When Pb substituting for Ga in RhPtGa4 in P4/mmm (1 in 16) is calculated with DFT-PBEsol, the DOS near EF (about ±0.4 eV) is 0.459 states/eV per atom.